Computed values

crystal & symmetry & system & functional & remark & result & expt. \\
\hline
tetragonal LaP$_{2}$Ru$_{2}$ & I4/mmm, tetragonal & - & r²SCAN & doubtful: it includes the strain energy of another functional's geometry & E$_{f}$ -1.15 eV atom⁻¹ & - \\
hexagonal HfMoN$_{2}$(11$\bar{2}$0) surface & P$\bar{6}$m2, hexagonal & 5.5 Å film & GGA-PBE & - & work function 3.54 eV & - \\
MgO(110) surface & - & 4.5 Å film & GGA-PBEsol & doubtful: it includes the strain energy of another functional's geometry & surface energy σ 2.43 J m⁻² & MgO (Fm-3m): mean surface energy = 1 J/m² (298 K) \\
α-F$_{2}$Pb(010) surface & - & 5.8 Å film & r²SCAN & - & E$_{vac}$ − E$_{CBM}$ 1.50 eV & - \\